{"compound": "reaction [Ni(H2O)6]²⁺ + CHO2⁻ ⇌ [Ni(CHO2)(H2O)5]⁺ + H2O in aqueous solution", "system": "ligand, in any protonation state: formate", "method": "r²SCAN-D4/SMD//B3LYP-D4 with no outer waters", "remark": "the same calculation in ωB97M-V/SMD missed its lab check; the method's mean absolute error on like measurements is 8.8 log units", "binding constant expressed as log10 K at 25 °C": 8.2}
{"compound": "H loss from Si2H6* to give SiH3SiH2* and H* on the Si-terminated (111) facet of C54-type TiSi2 already carrying 8.8 Si adatoms per nm²", "system": "1.36 nm² cell", "method": "optB88-vdW//rev-vdW-DF2", "remark": "the same calculation in rev-vdW-DF2 missed its lab check on clean surfaces' barriers", "Ea from the adsorbed reactant [eV]": 0.90, "reverse activation barrier from the separately adsorbed products [eV]": 1.45, "ETS − E(gas-phase reactant) [eV]": 0.45}